When the etch step *Ga + *NH2 + HCl(g) + H2O(g) → *Ga-Cl + H2O(g) + NH3(g) (HCl turning NH2 into NH3, with H2O as the proton's relay) on NH2- and H-covered (10-10) face of GaN (one NH2 on each topmost gallium, one H on each topmost nitrogen) (simulation box with 0.99 nm² in-plane area) is calculated with r2SCAN+rVV10 (remark: the saddle covers only a later part of the step), the Ga-Cl distance at the transition state (a bond that the reaction forms) is 2.79 Å, the O-H distance at the transition state (a bond that the reaction forms) is 0.97 Å, the N-H distance at the transition state (a bond that the reaction forms) is 1.01 Å, the chlorine–hydrogen separation in the transition state for the bond that breaks is 2.20 Å, the oxygen–hydrogen separation in the transition state for the bond that breaks is 4.16 Å and the nitrogen–gallium separation in the transition state for the bond that breaks is 2.29 Å. We ran DFT (r2SCAN) on (110) cleavage of vanadium(IV) carbide (Fm-3m) (cleavage across an interplanar gap of 1.47 Å, exposing V and C atoms on each side) (remark: r2SCAN probably overstates the clean faces' magnetism) and found that its rigid decohesion energy at an opening of 0.15 Å is 0.251 J/m^2, its rigid decohesion energy at an opening of 0.3 Å is 0.843 J/m^2, its rigid decohesion energy at an opening of 0.45 Å is 1.597 J/m^2, its rigid decohesion energy at an opening of 0.53 Å is 2.022 J/m^2, its rigid decohesion energy at an opening of 0.6 Å is 2.394 J/m^2 and its rigid decohesion energy at an opening of 0.8 Å is 3.392 J/m^2. When Cu2O(111), initially unterminated, after 0.8 O/nm² were exchanged for 2 Cl each (periodic surface cell, 1.24 nm² in area) is calculated with r2SCAN+rVV10 (remark: a rebuilt layer, which a real surface needn't reach; its electronic state is in doubt), the mean Bader charge of lifted surface Cu bonded to 2 Cl from the added atoms, before modification is 0.32 e and the post-modification mean Bader charge, lifted surface Cu bonded to 2 added Cl is 0.51 e. We ran hybrid DFT (HSE06) on Al-site Mn in CuAu-ordered Ga0.5Al0.5As (alloy with an ordered atomic arrangement) and found that its minimum Mn–As interatomic distance in charge state 0 is 2.49 Å, its off-center displacement of Mn (charge state 0) is 0.01 Å, its minimum Mn–As interatomic distance in charge state -1 is 2.51 Å and its off-center displacement of Mn (charge state -1) is 0.01 Å. When a Zn vacancy complexed with Zn-site Li in wurtzite zinc monoxide (charge -1, spin 1, about C1 symmetry, nucleus: Zn with 4 O at 1.90 to 2.02 Å, 3.92 Å from the atom with the most spin) is calculated with hybrid DFT (HSE06), the ⁶⁷Zn quadrupolar coupling constant C_Q is 21.1 MHz, the η_EFG is 0.85, the integrated spin magnetization in the atom's Voronoi volume is 0.005 electrons, the net s-electron spin within the atom's projector augmented-wave sphere is -0.004 electrons, the PAW-sphere p spin population of the atom is -0.006 electrons and the atomic d spin population ρ_d (PAW sphere) is 0.015 electrons. When an O atom (bonded to 3 Ga; 3.93 Å from the defect) at interstitial H (charge -1; as a hydroxyl; nearest metals Ga at 2.5 Å, Zn at 2.5 Å, Ga at 2.5 Å, Ga at 2.5 Å and Ga at 2.7 Å) in In-Ga-Zn oxide (amorphous, 1:4:1 metal atomic ratio) is calculated with DFT (r2SCAN) (remark: not checked against measurements; a learned potential made the glass; metals trap two of the electrons, and in HSE06 such forms are almost never as stable as charge +1; includes a lasting rearrangement of the glass; without the cell's charged background, about 0.2 eV higher per unit of positive charge; with the core hole its sign may differ), the O 1s BE shift (initial state only) vs. mean O BE of the defect-free film is 0.04 eV and the O 1s binding energy shift in the initial-state approximation, relative to the same atom without the defect is -0.04 eV. We ran RPBE//rev-vdW-DF2 on the reaction Ir(cod)(Cp)* → Ir(Cp)* + cod* on Ir(211) precovered with 7.7 CO per nm² (1.82 nm² cell, cod: 1,5-cyclooctadiene) (remark: the barrier may be too high, as the path starts above the reactants' lowest state; no saddle was found on the path; the reactant is unbound in this method, so this means little) and found that its energy of the highest point on the proposed path relative to the adsorbed reactant is 7.72 eV. When Si-site Tc in beta-trisilicon tetranitride (charge -2, spin 1/2, about C1 symmetry, nucleus: Si with 4 N at 1.65 to 1.76 Å, 3.03 Å from the atom with the most spin) is calculated with PBEsol on HSE06 geometries, the integrated spin magnetization in the atom's Voronoi volume is 0.017 electrons. We ran transition-state theory on r2SCAN+rVV10 on the reaction B(CH3)3(g) → B(CH3)2* + CH3* (dissociative adsorption) at two bonded surface atoms (bare C and bare C) on otherwise hydrogen-terminated diamond(110) (slab model with a 1.07 nm² lateral cell) (remark: this method missed its lab check on barriers; a higher saddle may lie on the way) and found that its log10 of the rate coefficient in s⁻¹ for crossing the barrier out of the adsorbed state at 700 °C is 5.6, its log10 of the rate coefficient in s⁻¹ for crossing the barrier out of the adsorbed state at 900 °C is 6.8 and its log10 of the rate coefficient in s⁻¹ for crossing the barrier out of the adsorbed state at 1100 °C is 7.6. We ran r2SCAN+rVV10//rev-vdW-DF2 on N2* ⟶ 2 N* on Mo5Si3(110) with Si termination (remark: the same calculation in rev-vdW-DF2 missed its lab check) and found that its activation barrier relative to the adsorbed reactant is 1.35 eV and its apparent activation energy relative to the gas-phase reactant is 0.84 eV. We ran ωB97M-V/SMD//B3LYP-D4 on the aqueous cleavage of the Ti-N bond of Ti(OH)3-NHTi(OH)3 (a cluster model of the oxidised surface of a nitride of Ti) by H3PO4 (3 further explicit waters, etchant at 1 mol/L, a path on which the metal first binds the new group) (remark: this method missed its lab check; the change with temperature is unreliable; rough, as its top isn't a saddle; the metal has fewer neighbors than in many solids, so may react far more easily than its film; the metal may hold too few waters; ωB97M-V's barriers on metals are below measured ones; forms with a further bridge, which can be much lower, were left out) and found that its activation free energy at 80 °C (largest rise from the reactants or any earlier minimum) is 48.2 kJ mol⁻¹, its log10 of the pseudo-first-order Eyring rate constant per bond in s⁻¹ at 80 °C and 1 mol/L etchant is 5.7, its activation free energy at 160 °C (largest rise from the reactants or any earlier minimum) is 48.6 kJ mol⁻¹ and its log10 of the pseudo-first-order Eyring rate constant per bond in s⁻¹ at 160 °C and 1 mol/L etchant is 7.1. We ran optB88-vdW//rev-vdW-DF2 on the reaction CH2CHNCCH2* → CH2CNCCH2* + H* on Co/Si-terminated CoSi2(110) (remark: not checked against measurements; the surface itself rearranges) and found that its ΔE_rxn (species adsorbed separately) is 0.29 eV. We ran r2SCAN+rVV10 on the etch step NF3(g) → 3 F (each on 1 Al) + N (on 1 Al and 1 N), with the surface's Al-N formed, and Al-N, Al-N and Al-N parted (NF3 breaking its N-F bond) on clean (10-10) facet of AlN (simulation box with 0.93 nm² in-plane area) (remark: not checked against measurements; crowded by its periodic images) and found that its adsorption energy E_ads before reaction (negative = exothermic) is -0.55 eV and its reaction energy ΔE_r (product relative to isolated reactants) is -10.58 eV. When H interstitial in amorphous In-Ga-Zn-O (In:Ga:Zn = 1:3:6) (simulation cell of 154 atoms, sample ID 1) is calculated with HSE06 + transition-state theory with r2SCAN prefactors (remark: a learned potential made the glass; the activation energy is too high, to judge by measurements), the log10 D_0 (cm²/s), q = +1, 100–400 °C is -1.6. We ran optB86b-vdW on r2SCAN geometries on Sb on Rh's site in Rh (Fm-3m) (remark: not checked against measurements) and found that its heat of solution of Sb from bulk antimony is -0.40 eV. We ran ωB97M-V/SMD//B3LYP-D4 on the aqueous oxidation of the Ge-Si bond of Ge(OH)F2-SiH3 (a cluster model of SiGe) by HO2⁻ (3 further explicit waters, etchant at 1 mol/L, multistep oxidation) (remark: this method missed its lab check) and found that its Gibbs energy change ΔG for forming the prereaction complex from the separated reactants at 25 °C is -12.5 kJ mol⁻¹, its relative Gibbs free energy of TS1 (Ge-O bond forming and 2 H transfers, 25 °C, separated reactants set to zero) is 15.4 kJ mol⁻¹, its G_rel of the 1st intermediate (adduct, T = 25 °C, referenced to separated reactants) is 6.9 kJ mol⁻¹, its ΔG of IM2 relative to isolated reactants at 25 °C (bond broken, vacated site empty) is -110.4 kJ mol⁻¹, its Gibbs energy of the third transition state relative to the separated reactants (2 Ge-O bonds form and O-O breaks, 25 °C) is -41.3 kJ/mol and its G_rel of the product complex (25 °C, reference: infinitely separated reactants) is -511.9 kJ mol⁻¹. We ran HSE06 on r2SCAN+rVV10 geometries on the antipolar Pbca phase of HfO2 with Al and P substituted on 3.12% and 3.12% of the cation sites, respectively (unstressed, disorder represented by a single Hf30AlPO64 quasirandom cell) (remark: not checked against measurements) and found that its calculated band gap (counting any defect levels) is 5.77 eV. We ran LAK ΔSCF on r2SCAN geometries on an O atom (neighbours Zn at 2.11 Å (which has 4 O), In at 2.14 Å (6 O), In at 2.23 Å (5 O), In at 2.26 Å (5 O)) in a-InZnO (In:Zn = 1:1) (defect-free quenched configuration #7) (remark: not checked against measurements; a learned potential made the glass) and found that its O 1s XPS binding energy shift vs. the mean over O atoms in the defect-free film is 0.26 eV. When the oxidation of the Si–Ge bond in the SiGe cluster model Si(GeH3)2(OH)-GeH3 by H2SO5 in aqueous solution (multi-step oxidation pathway, 3 extra explicit waters, 1 mol L⁻¹ pre-associated etchant) is calculated with LC-ωPBE-D3(BJ)/SMD//B3LYP-D4 (remark: this method missed its lab check; ωB97M-V's barriers for Ge and SiGe are far above those from measured etch rates), the activation free energy at 25 °C (largest rise from the reactants or any earlier minimum) is 93.6 kJ mol⁻¹ and the lg(k/s⁻¹) per bond from Eyring theory at 25 °C and c(preassociated etchant) = 1 mol/L is -3.6. We ran LAK on r2SCAN geometries on a Ga atom (bonded to 5 O; 3.02 Å from the defect) at an O vacancy with one H 4.1 Å away (charge -1; as H on metal; the missing O was bonded to 3 In and 1 Ga; the metals nearest to the vacant site are In at 1.6 Å, In at 1.7 Å, In at 2.5 Å, In at 3.3 Å and In at 3.4 Å) in In-Ga-Zn oxide (amorphous, 4:1:1 metal atomic ratio) (remark: such values missed their lab check; a learned potential made the glass; it may ionize in a larger cell; metals trap two of the electrons, and in HSE06 such forms are almost never as stable as charge +1; the sign means little, as η is near 1) and found that its gallium-71 quadrupolar coupling C_Q is 5.9 MHz. When an O atom (bonded to 1 In and 3 Zn; 3.81 Å from the defect) at interstitial H (charge -1; as a hydroxyl; nearest metals Zn at 2.5 Å, In at 2.8 Å, Zn at 2.9 Å, Zn at 3.1 Å and In at 3.1 Å) in amorphous In-Zn oxide (In:Zn = 1:2) is calculated with DFT (r2SCAN) (remark: not checked against measurements; a learned potential made the glass; it may ionize in a larger cell; metals trap two of the electrons, and in HSE06 such forms are almost never as stable as charge +1; without the cell's charged background, about 0.2 eV higher per unit of positive charge; with the core hole its sign may differ), the O 1s BE shift (initial state only) vs. mean O BE of the defect-free film is -0.39 eV and the O 1s binding energy shift in the initial-state approximation, relative to the same atom without the defect is 0.05 eV. When Co(CO)3(NO) on the Co/Si-terminated (100) surface of CoSi at an initial N(CH3)2 coverage of 2.6 nm⁻² (slab area 1.17 × 10⁻¹⁴ cm² per cell) is calculated with rev-vdW-DF2 (remark: this method missed its lab check on clean surfaces; a pose with a barely broken bond is lower; an adsorbed state may be short-lived; it may split as it lands), the E_ads (negative if bound) is -1.99 eV. When P21/c monoclinic Hf0.5Zr0.5O2 with cation-site La (6.25%) and anion-site H (3.12%) (unstressed, disorder represented by a single Hf15Zr15La2O62H2 quasirandom cell) is calculated with hybrid DFT (HSE06) (remark: not checked against measurements), the calculated band gap (counting any defect levels) is 5.48 eV. We ran a mean-field microkinetic model on r2SCAN+rVV10//rev-vdW-DF2 (worse than guessing on published processes) on thermal ALD of NiAl on Al-terminated NiAl(100) from Ni(dmap)2, then Al(CH3)3, then H2 (doses: 10 Pa for 2 s then 100 Pa for 10 s then 100 Pa for 10 s, with 5 s purges, dmap: 1-dimethylamino-2-propoxide) (remark: this model missed its lab check; growth from the precursor alone may be false; the precursor already loosens a ligand as it lands; the model has no sink for the precursor's carbon, so any that stays limits growth; saturation is unsure, as dense layers rebuild the surface; unlimited, CVD-like growth from an endless supply of gas, off the film's composition, with solid C favoured; not yet steady) and found that its net Al growth per cycle at 300 °C is 430 atoms/nm² and its net Ni growth per cycle at 300 °C is 43000 atoms/nm². When an O atom (bonded to 1 In and 2 Ga; 3.26 Å from the defect) at an O vacancy (charge 0; the missing O was bonded to 3 In and 1 Ga; nearest metals In at 1.7 Å, In at 2.0 Å, In at 2.4 Å, Ga at 2.4 Å and Ga at 3.4 Å) in amorphous In-Ga oxide (In:Ga = 1:1) is calculated with DFT (r2SCAN) (remark: such values missed their lab check; a learned potential made the glass), the ¹⁷O quadrupolar coupling constant C_Q is 3.60 MHz and the quadrupolar asymmetry is 0.85. When Mo diffusion by exchange with a vacancy in platinum dialuminide (Fm-3m) (Al-site substitutional–vacancy pair, vacancy also on the Al site) is calculated with DFT (r2SCAN), the Bader atomic charge of molybdenum in the transition-state configuration is 0.68 e, the μ(Mo) at the transition state is 2.01 μ_B, the saddle-point relaxation volume is -1.1 Å³, the d_min(Mo-Pt) at the TS is 2.53 Å and the d_min(Mo-Al) at the TS is 2.76 Å. We ran hybrid DFT (HSE06) on monoclinic (P21/c) Hf0.5Zr0.5O2 with Sc on 3.12% of the cation sites and H on 1.56% of the anion sites (stress-free, one quasi-random Zr16Hf15ScO63H cell) (remark: not checked against measurements) and found that its calculated band gap (counting any defect levels) is 5.47 eV. We ran harmonic transition-state theory on rev-vdW-DF2 on the reaction Ru(cod)(CO)3* → Ru(cyclo[CCH2CH2CHCHCH2CH2CH])(CO)3* + H* on Ru(0001) precovered with 7.5 NH per nm² (1.59 nm² cell, cod: 1,5-cyclooctadiene) (remark: this method missed its lab check on clean surfaces' barriers; it may split as it lands; the layer has a lower arrangement that the search missed; the barrier may be too high, as the path starts above the reactants' lowest state; the saddle has no imaginary mode on a rigid slab; may be too fast, as any rise to the separated fragments isn't counted) and found that its log₁₀ of the forward rate constant k_f (s⁻¹) at 200 °C is 3.4, its log₁₀ of the forward rate constant k_f (s⁻¹) at 300 °C is 5.1 and its log₁₀ of the forward rate constant k_f (s⁻¹) at 400 °C is 6.2. When Ga-site Fe complexed with Ga-site Ca in beta-gallia (C2/m) (charge -1, spin 5/2, on the Ga site with 6 O at a mean 2.00 Å and the Ga site with 6 O at a mean 2.00 Å, about C1 symmetry, nucleus: Ga with 4 O at 1.80 to 1.86 Å, 3.33 Å from the atom with the most spin) is calculated with DD-PBE0 on HSE06 geometries, the e²qQ/h for ⁶⁹Ga is -15.2 MHz and the integrated spin magnetization in the atom's Voronoi volume is 0.011 electrons. When a Ga atom (neighbours O at 1.79, 1.84 and 1.84 Å; nearest metal Ga at 3.01 Å; 2.02 Å from the defect) with the most spin in its sphere at an O vacancy holding one H (charge 0; as H on metal; the missing O was bonded to 1 In, 1 Ga and 2 Zn; nearest metals Ga at 2.0 Å, In at 2.1 Å, Zn at 2.1 Å, Ga at 2.9 Å and Zn at 3.3 Å) in melt-quenched amorphous InGaZnO4 (quench rate 3 K/ps) is calculated with HSE06 on r2SCAN geometries (remark: not checked against measurements; a learned potential made the glass; this method's Ga and In couplings were 30 to 70% too small in two measured radicals; the isotropic part lacks core polarization; this form is never the stable one in HSE06), the A_iso(⁶⁹Ga) is 1200 MHz, the ⁶⁹Ga principal HFCC (smallest in magnitude) is 1139 MHz, the intermediate-magnitude principal value of the ⁶⁹Ga hyperfine tensor is 1140 MHz and the ⁶⁹Ga HFC tensor principal value of greatest magnitude is 1321 MHz. We ran PBEsol on HSE06 geometries on an O vacancy (charge 0; 2.6 Å into the amorphous SiO2 from the interface; nearest its centre are Si at 1.2 Å, Si at 1.4 Å and O at 2.2 Å) in a stack of SiO2 film on (1-100)-oriented 4H-SiC (remark: atoms' shifts narrowly missed their lab check; one small model of the interface) and found that its defect-induced Si 2p XPS binding energy shift in the initial-state approximation, averaged over 2 atoms located 3.7 Å from the center of the defect is -0.06 eV and its defect-induced O 1s XPS binding energy shift in the initial-state approximation, averaged over 2 atoms located 3.7 Å from the center of the defect is -0.04 eV. When a Zn atom (bonded to 4 O; 3.43 Å from the defect) at interstitial H (charge +1; as a hydroxyl; nearest metals In at 2.5 Å, In at 2.5 Å, In at 2.6 Å, In at 3.1 Å and Ga at 3.3 Å) in In-Ga-Zn oxide (amorphous, 3:2:1 metal atomic ratio) is calculated with LAK on r2SCAN geometries (remark: such values missed their lab check; a learned potential made the glass), the ⁶⁷Zn quadrupole coupling constant (C_Q) is 19.2 MHz.